Simulation summary

- rhombohedral TaNiSi in R3̄m, No. 166, (101̄1) surface plane, 13.2-Å-thick slab: MS-PBEl E_vac − E_F 4.61 eV
- orthorhombic Cr₅Fe₃ in Cmmm, No. 65, (010) surface plane, 5.9-Å-thick slab: EV93 (remark: doubtful) E_vac − E_F 4.25 eV
- rhombohedral Pd₂NiSn₄ in R3̄m, No. 166, (101̄1) surface plane, 14.4-Å-thick slab: DFT (LDA) E_vac − E_F 4.43 eV
- ZrGe in Pnma, (001) surface, 13.4 Å film: DFT (r2SCAN) E_vac − E_F 3.73 eV
- monoclinic Sc₅Co₂ in C2/c, No. 15, (001) surface plane, 15.8-Å-thick slab: r2SCAN+rVV10 E_vac − E_F 3.44 eV
- LaSc2Al2 in P4/mbm, (100) surface, 17.0 Å film: r2SCAN+D3(BJ)-ATM+SOC E_vac − E_F 3.95 eV
- BaAuGa₂, (001)-oriented slab, film thickness ~14 Å, plane indexed on the ordered lattice: MS-B86bl E_vac − E_F 3.11 eV
- cubic SrLaCoH₆ in F4̄3m, No. 216, (110) surface plane, 5.1-Å-thick slab: DFT (PBEsol) E_vac − E_F 2.75 eV